tetragonal CaAuZn₂Ge [I4mm, #107] by PBEsol -> lattice constant a 4.129 Å, lattice parameter c 11.08 Å, ρ 7.742 g/cm³, ⟨dNN⟩ 2.645 Å